Computed values

* Zr2HfGe2 (P3m1): MS1 density of states N(E) averaged over approximately EF ± 0.2 eV 0.602 states/eV per atom
* ZnBaSb2 (P4/nmm), +2.4% biaxial strain in the (001) plane, other dimensions held: HSE12s (remark: doubtful) density of states N(E) averaged over approximately EF ± 0.2 eV 0.117 states/eV per atom